Relaxed structures from a DFT study of interstitial H in amorphous In-W-Zn oxide (In:W:Zn = 3:1:2)

They can include metastable forms and reference structures, such as a clean host or a free molecule. Learned potentials proposed many of the starting structures, and made any amorphous part.

A periodic cell (HIn30O95W10Zn20, charge +1), relaxed in r2SCAN:
156
Lattice="12.6361 0 0 0 12.6361 0 0 0 12.6361" pbc="T T T"
O 4.219 11.338 0.002
O 2.912 6.984 0.088
Zn 11.742 0.853 0.257
W 12.365 10.314 0.401
In 2.609 0.051 0.475
O 9.581 5.437 0.469
O 11.046 11.645 0.494
O 9.984 1.608 0.635
In 4.798 6.3 0.588
O 1.089 8.943 0.702
O 4.381 4.244 0.823
Zn 11.552 5.451 1.041
O 0.773 1.296 1.114
O 3.934 1.57 1.076
O 11.233 8.895 1.117
In 8.812 12.304 1.113
O 1.012 5.351 1.222
O 6.489 9.177 1.156
O 6.811 5.952 1.332
In 9.169 9.066 1.303
In 0.928 3.304 1.606
O 6.51 12.197 1.634
Zn 1.617 7.127 1.662
O 3.55 9.311 1.986
In 5.205 10.63 2.028
O 6.216 2.554 2.056
W 4.395 2.954 2.083
O 11.636 3.673 2.267
O 12.622 10.804 2.4
O 2.406 12.037 2.445
Zn 6.963 4.332 2.482
H 4.072 7.986 2.506
O 4.575 7.099 2.64
O 9.225 10.757 2.614
Zn 0.545 0.222 2.741
In 10.017 2.354 2.694
O 2.687 3.297 2.848
O 11.207 6.307 2.772
In 6.688 7.843 2.802
O 8.738 7.82 2.849
Zn 11.889 8.069 2.849
O 8.629 0.854 2.853
O 8.72 4.127 3.092
In 1.86 9.989 3.105
Zn 9.252 6.062 3.289
O 11.346 0.553 3.398
In 6.653 0.842 3.373
O 1.226 7.937 3.38
O 5.154 4.343 3.546
O 6.423 9.752 3.782
In 10.951 11.203 3.832
O 4.593 1.613 3.873
O 4.614 11.42 3.963
In 11.535 4.77 4.247
In 3.014 0.144 4.325
O 1.209 1.362 4.302
O 11.377 9.204 4.323
Zn 8.186 10.529 4.311
O 0.9 4.964 4.562
In 4.75 6.131 4.66
O 6.644 6.929 4.67
O 10.615 2.896 4.77
In 1.905 3.22 4.925
O 1.898 11.008 4.898
O 6.996 12.025 4.957
O 7.313 2.272 5.114
O 9.749 5.496 5.113
Zn 1.276 6.818 5.065
Zn 8.773 3.679 5.205
In 5.398 3.06 5.35
In 11.758 1.317 5.4
W 5.474 10.486 5.392
O 4.299 9.143 5.532
O 9.684 10.502 5.583
O 3.098 6.624 5.854
O 12.18 7.505 6.027
O 11.889 12.008 6.006
O 3.499 3.306 6.147
W 10.875 8.739 6.091
O 5.581 4.957 6.302
Zn 7.357 7.666 6.271
O 6.884 9.619 6.317
In 7.606 0.625 6.514
O 9.363 7.843 6.475
O 2.678 0.372 6.593
O 0.499 2.498 6.604
O 4.861 11.647 6.655
In 1.073 11.284 6.753
O 9.64 0.93 6.924
O 11.757 4.801 6.899
Zn 9.943 5.608 7.024
O 5.591 1.484 7.103
Zn 10.226 11.657 7.184
O 8.639 4.06 7.262
In 3.438 8.325 7.288
In 3.807 4.955 7.537
O 11.347 9.709 7.521
W 4.077 0.669 7.687
Zn 6.98 4.911 7.729
O 1.871 9.567 7.667
O 1.727 4.689 7.783
W 0.197 3.793 7.858
O 7.054 6.908 8.105
O 7.422 11.877 8.082
Zn 9.449 2.512 8.192
Zn 6.968 9.995 8.272
O 5.132 9.178 8.547
O 3.399 2.145 8.615
O 3.694 6.759 8.607
O 11.379 2.655 8.698
O 10.362 6.445 8.721
O 0.527 11.706 8.762
O 5.473 4.616 8.959
O 4.109 12.273 9.113
Zn 8.629 7.254 9.24
O 9.976 11.68 9.433
O 1.077 2.758 9.511
O 0.281 7.711 9.47
In 0.873 9.789 9.527
O 12.271 4.824 9.62
In 5.433 7.191 9.609
Zn 11.732 12.522 9.602
O 8.37 1.954 9.723
O 8.087 9.109 9.734
In 7.976 12.538 9.933
W 11.637 6.692 10.111
In 4.471 10.441 10.109
W 2.841 2.577 10.402
W 11.945 3.075 10.619
O 8.362 5.779 10.56
O 2.584 9.811 10.642
In 9.931 9.911 10.573
In 5.832 3.996 10.846
O 10.461 7.873 10.799
O 6.344 11.23 10.759
O 11.763 1.246 10.934
O 4.612 2.353 10.906
O 2.728 4.273 11.008
O 10.351 3.646 11.128
O 11.995 10.042 11.15
O 5.032 8.64 11.285
O 2.246 1.253 11.378
O 5.882 6.046 11.433
In 6.96 9.38 11.73
In 8.748 2.389 11.761
O 12.248 6.175 11.778
O 7.763 0.516 11.998
Zn 1.584 5.527 11.988
O 0.31 3.459 12.05
O 7.394 3.91 12.215
W 8.067 5.859 12.32
O 8.786 10.397 12.319
O 8.176 7.681 12.422
Zn 5.942 12.399 12.38
In 3.094 9.148 12.521
O 1.087 11.399 12.564

A periodic cell (HIn30O95W10Zn20, charge +1), relaxed in HSE06:
156
Lattice="12.6361 0 0 0 12.6361 0 0 0 12.6361" pbc="T T T"
O 2.935 6.99 0.096
O 4.207 11.337 0.055
Zn 11.744 0.845 0.238
O 9.564 5.429 0.449
W 12.385 10.31 0.385
In 2.61 0.051 0.486
O 11.059 11.626 0.498
O 9.987 1.602 0.642
In 4.803 6.265 0.573
O 1.099 8.956 0.674
O 4.367 4.237 0.87
Zn 11.545 5.443 1.034
O 0.775 1.31 1.105
O 3.916 1.58 1.096
O 11.25 8.898 1.112
In 8.804 12.297 1.113
O 1.003 5.354 1.208
O 6.413 9.161 1.156
O 6.805 5.92 1.309
In 9.203 9.039 1.301
In 0.927 3.31 1.583
Zn 1.651 7.122 1.661
O 6.503 12.19 1.67
O 3.532 9.309 2.006
In 5.183 10.634 2.049
O 6.199 2.541 2.072
W 4.383 2.945 2.107
O 11.645 3.655 2.27
O 0.005 10.79 2.387
Zn 6.969 4.31 2.473
H 4.08 7.964 2.501
O 2.408 12.041 2.457
O 4.583 7.087 2.624
O 9.211 10.747 2.583
Zn 0.567 0.215 2.713
In 10.022 2.341 2.695
O 8.637 0.846 2.847
O 2.671 3.308 2.842
O 11.199 6.294 2.765
O 8.711 7.793 2.811
In 6.674 7.865 2.797
Zn 11.908 8.049 2.831
O 8.721 4.103 3.109
In 1.859 9.991 3.12
Zn 9.254 6.056 3.315
O 11.375 0.531 3.38
In 6.666 0.855 3.383
O 1.233 7.936 3.367
O 5.146 4.333 3.555
In 10.942 11.192 3.744
O 6.416 9.763 3.791
O 4.572 1.616 3.88
O 4.597 11.407 3.978
In 11.537 4.749 4.221
In 3.011 0.134 4.336
O 1.241 1.395 4.288
O 11.366 9.209 4.277
Zn 8.172 10.568 4.288
O 0.887 4.967 4.564
In 4.762 6.127 4.649
O 6.631 6.954 4.659
O 10.651 2.859 4.763
In 1.934 3.256 4.911
O 1.865 11.016 4.905
O 6.973 12.036 4.962
O 7.285 2.251 5.13
O 9.783 5.466 5.116
Zn 1.284 6.818 5.057
Zn 8.797 3.634 5.22
In 11.901 1.339 5.319
In 5.391 3.059 5.349
W 5.474 10.494 5.402
O 9.713 10.554 5.502
O 4.311 9.157 5.558
O 3.117 6.637 5.835
O 12.186 7.556 6.013
W 10.88 8.768 6.042
O 3.504 3.334 6.142
O 11.935 12.098 6.056
O 5.585 4.959 6.278
Zn 7.358 7.692 6.261
O 6.888 9.647 6.32
O 9.373 7.887 6.411
O 2.676 0.356 6.601
In 7.53 0.604 6.557
O 0.537 2.545 6.595
O 4.859 11.65 6.647
In 1.062 11.263 6.779
O 11.813 4.833 6.928
O 9.518 0.907 7.012
Zn 9.975 5.575 7.029
O 5.549 1.482 7.118
Zn 10.245 11.718 7.069
O 8.649 4.055 7.259
In 3.445 8.325 7.289
O 11.327 9.77 7.441
In 3.826 4.969 7.521
W 4.054 0.655 7.703
Zn 6.989 4.931 7.695
O 1.886 9.56 7.685
O 1.757 4.688 7.825
W 0.228 3.804 7.869
O 7.06 6.921 8.102
O 7.325 11.891 8.145
Zn 9.43 2.505 8.229
Zn 6.967 9.994 8.293
O 3.367 2.108 8.627
O 3.73 6.761 8.586
O 5.127 9.173 8.552
O 11.391 2.684 8.685
O 10.363 6.454 8.715
O 0.516 11.659 8.79
O 5.487 4.593 8.916
O 4.09 12.241 9.101
Zn 8.63 7.26 9.251
O 1.073 2.77 9.52
O 0.272 7.721 9.466
O 9.938 11.677 9.549
O 12.268 4.836 9.627
In 5.443 7.203 9.606
In 0.915 9.777 9.557
Zn 11.711 12.46 9.636
O 8.325 1.962 9.763
O 8.073 9.106 9.765
In 7.97 12.542 9.955
W 11.638 6.699 10.096
In 4.489 10.429 10.108
W 2.843 2.597 10.411
W 11.936 3.07 10.603
O 8.343 5.779 10.568
In 9.911 9.9 10.616
O 2.612 9.818 10.673
In 5.907 3.986 10.774
O 10.461 7.873 10.779
O 6.327 11.222 10.807
O 11.769 1.25 10.914
O 4.61 2.411 10.873
O 2.696 4.271 11.021
O 10.342 3.619 11.1
O 12.001 10.028 11.162
O 5.042 8.63 11.273
O 2.276 1.285 11.399
O 5.87 6.022 11.412
In 8.751 2.376 11.781
O 12.24 6.197 11.757
In 6.949 9.371 11.757
O 7.775 0.499 12.021
O 0.269 3.461 12.043
Zn 1.571 5.556 11.977
O 7.4 3.899 12.195
W 8.054 5.854 12.319
O 8.158 7.666 12.438
O 8.774 10.364 12.352
Zn 5.946 12.382 12.416
In 3.123 9.147 12.541
O 1.075 11.423 12.564

A periodic cell (In30O95W10Zn20), relaxed in r2SCAN:
155
Lattice="12.6361 0 0 0 12.6361 0 0 0 12.6361" pbc="T T T"
O 2.993 7.007 0.097
Zn 11.739 0.855 0.268
O 0.978 9.036 0.271
W 12.378 10.369 0.371
O 10.922 11.677 0.437
In 2.62 0.073 0.484
O 9.647 5.433 0.475
O 9.989 1.672 0.616
In 4.95 6.56 0.648
O 4.519 4.311 0.758
O 5.981 8.754 1.042
O 0.76 1.375 1.128
O 3.869 1.66 1.071
Zn 11.64 5.521 1.081
O 11.255 8.9 1.089
In 8.852 12.266 1.088
O 1.16 5.415 1.354
O 6.904 5.916 1.379
In 9.243 9.001 1.361
In 0.965 3.363 1.609
O 6.531 12.027 1.619
O 3.338 9.428 1.83
O 6.231 2.494 1.976
W 4.437 3.037 2.035
In 5.103 10.533 1.967
Zn 2.355 6.871 2.102
O 11.663 3.72 2.282
O -0.001 10.776 2.314
Zn 7.015 4.258 2.438
O 2.352 12.108 2.46
O 9.23 10.724 2.631
Zn 0.547 0.298 2.739
In 10.023 2.372 2.664
O 4.339 6.837 2.695
O 8.624 0.851 2.797
O 11.171 6.359 2.788
Zn 12.033 8.054 2.77
O 2.759 3.39 2.859
In 6.556 7.788 2.854
O 8.624 7.848 2.912
O 8.753 4.127 3.101
In 1.864 10.021 3.139
In 6.639 0.776 3.298
Zn 9.221 6.097 3.32
O 11.353 0.539 3.388
O 1.292 7.94 3.371
O 5.239 4.232 3.551
O 6.381 9.739 3.682
In 10.95 11.194 3.82
O 4.632 1.557 3.87
O 4.56 11.373 3.91
In 11.52 4.792 4.237
In 3.02 0.179 4.326
O 1.21 1.413 4.307
O 11.417 9.198 4.274
Zn 8.167 10.446 4.3
O 0.89 4.995 4.558
In 4.704 6.033 4.626
O 6.586 6.878 4.698
O 10.623 2.896 4.756
In 1.907 3.262 4.926
O 1.875 11.054 4.902
O 6.985 11.988 4.903
O 7.35 2.239 5.108
O 9.733 5.492 5.133
Zn 1.268 6.84 5.1
Zn 8.78 3.665 5.217
In 5.421 2.996 5.349
W 5.442 10.492 5.343
In 11.761 1.325 5.402
O 4.28 9.14 5.5
O 9.7 10.486 5.559
O 3.09 6.583 5.87
O 12.192 7.513 5.999
W 10.885 8.749 6.048
O 11.889 12.013 5.989
O 3.507 3.271 6.144
O 6.892 9.605 6.222
O 5.579 4.893 6.33
Zn 7.357 7.645 6.25
In 7.623 0.578 6.465
O 9.375 7.851 6.45
O 2.668 0.386 6.596
O 0.482 2.539 6.601
O 4.846 11.654 6.596
In 1.063 11.295 6.769
O 9.649 0.911 6.905
O 11.771 4.862 6.9
O 5.603 1.478 7.094
Zn 9.94 5.617 7.055
Zn 10.265 11.653 7.211
O 8.645 4.06 7.288
In 3.439 8.312 7.253
In 3.81 4.948 7.548
O 11.377 9.713 7.472
O 1.867 9.553 7.64
W 4.061 0.728 7.684
O 1.737 4.686 7.802
Zn 6.965 4.868 7.779
W 0.179 3.826 7.863
O 7.405 11.847 8.04
O 7.085 6.884 8.077
Zn 9.455 2.481 8.183
Zn 6.988 9.959 8.207
O 5.151 9.167 8.446
O 3.393 2.181 8.62
O 3.675 6.768 8.6
O 11.373 2.715 8.681
O 10.404 6.498 8.743
O 0.512 11.703 8.758
O 5.463 4.713 9.069
O 4.144 12.304 9.081
Zn 8.648 7.246 9.225
O 9.921 11.628 9.428
O 1.07 2.78 9.52
O 0.33 7.706 9.533
In 0.87 9.784 9.51
O 12.279 4.849 9.645
In 5.452 7.148 9.555
O 8.387 1.898 9.701
O 8.064 9.068 9.737
Zn 11.737 12.274 9.854
In 7.956 12.503 9.905
In 4.502 10.437 10.006
W 11.671 6.695 10.164
W 2.808 2.618 10.425
W 11.931 3.06 10.625
O 8.437 5.826 10.59
O 2.596 9.93 10.596
In 9.858 9.891 10.638
O 6.364 11.174 10.742
O 11.771 1.235 10.925
O 4.592 2.383 10.892
O 10.522 7.895 10.863
In 5.671 4.105 11.037
O 11.921 10.275 11.022
O 10.319 3.63 11.07
O 2.694 4.286 11.091
O 4.996 8.641 11.136
O 2.227 1.292 11.396
O 5.959 6.144 11.475
In 8.722 2.375 11.732
In 6.901 9.284 11.75
O 12.287 6.179 11.838
O 7.766 0.489 11.992
O 0.246 3.499 12.07
Zn 1.642 5.664 12.108
O 7.411 3.936 12.204
W 8.125 5.846 12.344
In 3.064 9.111 12.42
O 8.671 10.314 12.398
Zn 5.97 12.356 12.369
O 8.192 7.683 12.501
O 0.959 11.617 12.541
O 4.236 11.416 12.615

A periodic cell (In30O95W10Zn20), relaxed in HSE06:
155
Lattice="12.6361 0 0 0 12.6361 0 0 0 12.6361" pbc="T T T"
O 2.966 6.944 0.111
Zn 11.77 0.835 0.229
W 12.373 10.331 0.348
In 2.605 0.039 0.434
O 9.59 5.424 0.433
O 1.028 9.053 0.503
O 10.977 11.672 0.509
O 10.03 1.672 0.624
In 4.842 6.214 0.595
O 4.383 4.178 0.848
O 0.776 1.35 1.116
O 3.911 1.538 1.123
Zn 11.614 5.485 1.052
O 11.212 8.936 1.104
In 8.884 12.273 1.071
O 6.369 9.099 1.159
O 1.15 5.363 1.337
O 6.838 5.869 1.301
In 9.172 8.993 1.342
In 0.962 3.325 1.595
O 6.455 12.152 1.651
O 3.469 9.508 1.82
O 6.227 2.493 2.029
W 4.409 2.91 2.105
Zn 2.315 6.823 2.089
In 5.199 10.59 2.072
O 11.67 3.694 2.272
O 0.023 10.783 2.344
O 2.402 12.085 2.427
Zn 6.99 4.26 2.471
O 4.391 6.845 2.609
O 9.174 10.722 2.589
Zn 0.571 0.233 2.702
In 10.04 2.355 2.67
Zn 12.052 8.045 2.736
O 8.654 0.838 2.784
O 11.197 6.339 2.755
In 6.519 7.805 2.796
O 8.583 7.767 2.825
O 2.717 3.3 2.874
O 8.744 4.102 3.11
In 1.894 10.015 3.087
In 6.69 0.825 3.35
Zn 9.252 6.081 3.321
O 11.379 0.504 3.386
O 1.326 7.939 3.356
O 5.199 4.237 3.553
In 10.938 11.154 3.671
O 6.383 9.732 3.8
O 4.607 1.566 3.886
O 4.555 11.366 3.985
In 11.554 4.774 4.198
O 11.37 9.173 4.221
In 3.009 0.147 4.318
O 1.236 1.41 4.289
Zn 8.155 10.516 4.29
O 0.905 4.998 4.562
In 4.706 6.065 4.588
O 10.671 2.866 4.741
O 6.553 6.954 4.669
In 1.93 3.268 4.917
O 1.832 11.044 4.873
O 6.971 12.015 4.939
O 7.312 2.231 5.116
O 9.804 5.471 5.11
Zn 1.283 6.852 5.116
Zn 8.819 3.63 5.213
In 11.9 1.335 5.315
In 5.405 3.022 5.354
W 5.452 10.496 5.415
O 9.737 10.547 5.464
O 4.283 9.173 5.61
O 3.115 6.617 5.869
O 12.192 7.56 5.99
W 10.875 8.768 5.996
O 3.507 3.308 6.14
O 11.945 12.128 6.112
O 5.578 4.941 6.243
Zn 7.323 7.7 6.248
O 6.869 9.648 6.336
O 9.365 7.887 6.371
In 7.53 0.591 6.535
O 2.669 0.358 6.6
O 0.529 2.577 6.583
O 4.862 11.676 6.641
In 1.069 11.267 6.774
O 11.831 4.881 6.939
O 9.515 0.911 6.999
Zn 9.987 5.593 7.031
O 5.553 1.494 7.12
Zn 10.249 11.719 7.059
O 8.657 4.072 7.246
In 3.447 8.338 7.338
O 11.323 9.764 7.4
In 3.835 4.979 7.499
W 4.038 0.697 7.704
Zn 6.978 4.937 7.66
O 1.833 9.525 7.652
O 1.771 4.686 7.842
W 0.226 3.822 7.871
O 7.031 6.926 8.095
O 7.346 11.892 8.121
Zn 9.43 2.51 8.219
Zn 6.906 10.021 8.328
O 3.346 2.134 8.63
O 3.758 6.756 8.604
O 5.079 9.241 8.626
O 11.385 2.723 8.663
O 10.365 6.481 8.732
O 0.534 11.658 8.797
O 5.492 4.509 8.86
O 4.101 12.274 9.089
Zn 8.612 7.24 9.239
O 1.05 2.796 9.525
O 0.263 7.709 9.506
In 0.887 9.764 9.539
O 9.928 11.656 9.549
O 12.266 4.859 9.644
In 5.437 7.279 9.634
Zn 11.718 12.392 9.692
O 8.319 1.964 9.752
O 8.057 9.071 9.767
In 7.987 12.541 9.94
W 11.633 6.685 10.137
In 4.459 10.542 10.246
W 2.838 2.66 10.424
W 11.935 3.072 10.606
O 8.341 5.762 10.557
O 2.585 9.749 10.64
In 9.872 9.877 10.63
In 5.943 4.003 10.73
O 10.463 7.853 10.832
O 6.418 11.207 10.774
O 11.764 1.253 10.897
O 4.599 2.462 10.875
O 10.323 3.634 11.034
O 2.65 4.316 11.045
O 11.944 10.095 11.111
O 5.028 8.655 11.303
O 2.245 1.379 11.425
O 5.862 6.027 11.391
In 8.769 2.38 11.771
O 12.253 6.195 11.816
In 6.944 9.361 11.77
O 7.807 0.501 12.03
O 0.212 3.498 12.066
Zn 1.578 5.639 12.08
O 7.405 3.893 12.177
W 8.074 5.837 12.317
O 8.146 7.647 12.437
O 8.753 10.323 12.378
O 4.204 11.502 12.353
Zn 5.964 12.423 12.391
In 3.08 9.024 12.484
O 0.944 11.582 12.504

A periodic cell (HIn30O95W10Zn20, charge +1), relaxed in r2SCAN:
156
Lattice="12.6361 0 0 0 12.6361 0 0 0 12.6361" pbc="T T T"
O 1.233 11.18 0.024
O 4.177 11.373 0
O 3.046 7.114 0.143
Zn 11.685 0.898 0.235
W 12.322 10.285 0.416
In 2.563 0.098 0.492
In 5.074 7.062 0.482
O 11.081 11.664 0.472
O 9.917 1.598 0.619
O 9.457 5.38 0.605
O 4.367 4.361 0.714
O 0.94 8.787 0.695
Zn 11.512 5.419 1.008
O 0.737 1.293 1.085
O 3.796 1.704 1.077
O 1.111 5.356 1.091
O 6.171 8.922 1.081
O 11.194 8.903 1.127
In 8.742 12.325 1.093
In 9.161 9.043 1.302
O 6.791 6.037 1.379
In 0.918 3.315 1.594
O 6.47 12.148 1.591
Zn 1.632 7.119 1.663
O 6.144 2.592 1.987
W 4.354 3.112 2.015
O 3.425 9.375 1.969
In 5.126 10.608 1.968
O 11.62 3.685 2.22
Zn 6.931 4.366 2.417
O 12.592 10.796 2.409
O 2.353 12.079 2.463
O 9.2 10.767 2.584
Zn 0.504 0.251 2.738
In 9.971 2.363 2.675
O 11.213 6.296 2.735
H 4.024 7.968 2.709
O 8.553 0.875 2.827
O 2.668 3.419 2.84
O 4.571 7.14 2.765
Zn 11.902 8.052 2.848
In 6.7 7.811 2.916
O 8.745 7.845 2.89
O 8.668 4.123 3.088
Zn 9.25 6.042 3.228
In 1.813 10.013 3.162
In 6.57 0.856 3.325
O 11.304 0.563 3.388
O 1.22 7.939 3.393
O 5.13 4.344 3.545
O 6.424 9.772 3.705
In 10.931 11.206 3.827
O 4.576 1.609 3.885
O 4.591 11.407 3.925
In 11.513 4.779 4.24
In 3 0.184 4.312
O 1.184 1.411 4.277
O 11.359 9.199 4.311
Zn 8.185 10.568 4.297
O 0.871 4.984 4.543
O 10.591 2.91 4.734
In 4.735 6.098 4.719
O 6.635 6.896 4.761
In 1.888 3.253 4.931
O 1.918 11.037 4.929
O 6.968 12.035 4.925
O 7.298 2.282 5.088
O 9.728 5.512 5.091
Zn 1.275 6.823 5.073
Zn 8.735 3.702 5.19
W 5.476 10.466 5.321
In 11.731 1.336 5.399
In 5.374 3.044 5.355
O 4.296 9.141 5.497
O 9.678 10.526 5.572
O 3.078 6.638 5.864
O 12.17 7.502 6.026
O 11.897 12.017 5.982
O 3.479 3.341 6.146
W 10.875 8.739 6.084
Zn 7.368 7.64 6.335
O 6.884 9.614 6.256
O 5.585 4.911 6.378
In 7.632 0.647 6.46
O 9.361 7.862 6.478
O 2.675 0.379 6.589
O 0.487 2.497 6.616
O 4.858 11.62 6.622
In 1.058 11.28 6.767
O 9.673 0.948 6.873
O 11.741 4.785 6.886
Zn 9.916 5.597 7.01
O 5.599 1.464 7.079
Zn 10.244 11.67 7.173
O 8.63 4.042 7.263
In 3.43 8.308 7.277
O 11.354 9.719 7.507
W 4.132 0.545 7.63
In 3.821 4.902 7.63
O 1.83 9.52 7.638
O 1.717 4.704 7.765
W 0.189 3.808 7.863
Zn 6.967 4.826 7.853
O 7.405 11.913 8.043
O 7.115 6.863 8.145
Zn 9.499 2.512 8.174
Zn 6.949 10.03 8.221
O 5.138 9.17 8.486
O 3.466 2.063 8.602
O 3.708 6.755 8.605
O 11.425 2.634 8.73
O 10.373 6.423 8.685
O 0.51 11.666 8.767
O 5.455 4.638 9.113
O 4.105 12.197 9.089
Zn 8.677 7.311 9.274
O 9.981 11.747 9.397
O 1.153 2.788 9.535
In 0.834 9.722 9.501
O 12.27 4.817 9.622
In 5.481 7.144 9.559
Zn 11.757 12.589 9.575
O 8.452 1.943 9.703
O 0.31 7.65 9.681
O 8.072 9.187 9.691
In 7.944 12.574 9.902
In 4.474 10.372 10.095
W 11.546 6.676 10.157
W 2.891 2.414 10.338
In 9.921 10.007 10.543
O 8.523 5.815 10.613
O 10.384 7.997 10.639
O 2.586 9.738 10.577
W 11.997 3.117 10.656
O 6.318 11.236 10.746
O 11.835 1.268 10.932
O 3.005 4.185 10.92
O 4.637 2.181 10.971
In 5.464 4.087 11.136
O 2.253 1.052 11.246
O 10.404 3.6 11.241
O 5.114 8.586 11.215
O 11.99 10.081 11.165
O 5.978 6.121 11.453
In 8.678 2.438 11.734
In 6.998 9.397 11.67
O 11.787 6.104 11.828
O 7.702 0.552 11.968
O 0.432 3.434 12.043
O 7.318 3.956 12.203
Zn 2.32 5.359 12.237
W 8.04 5.85 12.322
O 8.756 10.426 12.346
Zn 5.876 12.45 12.324
O 8.178 7.712 12.446
In 2.826 9.339 12.557

A periodic cell (HIn30O95W10Zn20, charge +1), relaxed in HSE06:
156
Lattice="12.6361 0 0 0 12.6361 0 0 0 12.6361" pbc="T T T"
O 1.231 11.189 0.031
O 3.071 7.142 0.149
O 4.159 11.362 0.063
Zn 11.685 0.906 0.218
W 12.331 10.283 0.408
In 2.561 0.102 0.518
In 5.093 7.077 0.457
O 11.109 11.657 0.476
O 9.912 1.595 0.626
O 9.436 5.365 0.58
O 4.362 4.327 0.733
O 0.943 8.796 0.696
Zn 11.498 5.413 0.996
O 0.736 1.306 1.085
O 3.808 1.69 1.096
O 1.112 5.363 1.071
O 6.146 8.925 1.078
O 11.196 8.915 1.119
In 8.713 12.331 1.096
In 9.17 9.026 1.29
O 6.781 6.025 1.357
In 0.916 3.328 1.563
O 6.459 12.149 1.62
Zn 1.66 7.122 1.662
O 6.136 2.591 2.009
W 4.348 3.101 2.021
O 3.414 9.38 2.008
In 5.12 10.607 1.996
O 11.626 3.67 2.215
Zn 6.933 4.361 2.416
O 12.603 10.783 2.402
O 9.173 10.765 2.546
O 2.346 12.082 2.484
Zn 0.517 0.248 2.724
In 9.97 2.357 2.677
O 11.205 6.287 2.723
H 4.034 7.97 2.706
O 8.554 0.876 2.824
O 2.654 3.415 2.819
O 4.58 7.146 2.761
Zn 11.914 8.039 2.828
In 6.685 7.83 2.911
O 8.719 7.833 2.858
O 8.67 4.111 3.103
In 1.803 10.014 3.189
In 6.575 0.873 3.339
Zn 9.25 6.048 3.26
O 11.325 0.537 3.388
O 1.222 7.939 3.386
O 5.108 4.338 3.547
O 6.41 9.779 3.709
In 10.903 11.193 3.731
O 4.562 1.6 3.896
O 4.57 11.391 3.946
In 11.517 4.759 4.205
In 2.994 0.172 4.329
O 1.206 1.436 4.275
O 11.34 9.205 4.264
Zn 8.165 10.596 4.283
O 0.861 4.983 4.539
O 10.626 2.879 4.724
In 4.747 6.098 4.707
O 6.633 6.905 4.745
In 1.914 3.283 4.907
O 1.872 11.046 4.944
O 6.942 12.043 4.927
O 7.267 2.268 5.102
O 9.767 5.487 5.093
Zn 1.281 6.821 5.064
Zn 8.755 3.663 5.201
In 11.856 1.356 5.335
In 5.358 3.042 5.347
W 5.468 10.476 5.337
O 4.309 9.15 5.521
O 9.709 10.578 5.497
O 3.096 6.648 5.843
O 12.175 7.553 6.007
W 10.88 8.77 6.036
O 3.478 3.36 6.14
O 11.939 12.123 6.089
O 6.892 9.637 6.245
Zn 7.376 7.659 6.317
O 5.584 4.908 6.356
O 9.374 7.904 6.432
In 7.559 0.63 6.494
O 2.679 0.358 6.602
O 0.523 2.548 6.606
O 4.858 11.619 6.621
In 1.044 11.254 6.806
O 9.551 0.935 6.936
O 11.801 4.827 6.914
Zn 9.95 5.564 7.012
O 5.559 1.456 7.094
Zn 10.25 11.729 7.093
O 8.639 4.038 7.257
In 3.437 8.301 7.272
O 11.348 9.774 7.428
In 3.837 4.913 7.612
W 4.107 0.539 7.656
O 1.849 9.505 7.662
O 1.748 4.706 7.811
Zn 6.972 4.839 7.822
W 0.221 3.822 7.87
O 7.123 6.87 8.133
O 7.33 11.921 8.095
Zn 9.48 2.499 8.197
Zn 6.949 10.027 8.227
O 5.138 9.16 8.478
O 3.432 2.029 8.619
O 3.742 6.754 8.583
O 11.432 2.677 8.712
O 10.378 6.413 8.69
O 0.53 11.609 8.818
O 5.459 4.629 9.086
O 4.089 12.157 9.08
Zn 8.685 7.315 9.27
O 1.145 2.785 9.537
In 5.5 7.139 9.543
In 0.893 9.695 9.54
O 9.96 11.737 9.475
O 12.283 4.825 9.635
Zn 11.757 12.51 9.62
O 8.43 1.937 9.735
O 0.314 7.646 9.687
O 8.072 9.187 9.701
In 7.949 12.569 9.917
W 11.553 6.674 10.146
In 4.496 10.339 10.085
W 2.877 2.433 10.351
W 11.978 3.11 10.634
O 8.496 5.826 10.619
O 10.395 8 10.607
O 2.627 9.723 10.62
In 9.916 9.992 10.565
O 6.297 11.223 10.784
O 11.827 1.269 10.908
O 4.628 2.211 10.938
O 2.973 4.183 10.929
In 5.505 4.072 11.087
O 10.39 3.582 11.208
O 5.166 8.556 11.184
O 12 10.067 11.18
O 2.262 1.098 11.289
O 5.963 6.094 11.442
In 8.676 2.424 11.746
In 7.009 9.391 11.669
O 11.764 6.117 11.812
O 7.705 0.534 11.982
O 0.38 3.431 12.032
O 7.321 3.944 12.183
Zn 2.324 5.407 12.218
W 8.024 5.844 12.318
O 8.758 10.405 12.353
Zn 5.873 12.423 12.354
O 8.163 7.699 12.454
In 2.828 9.377 12.606
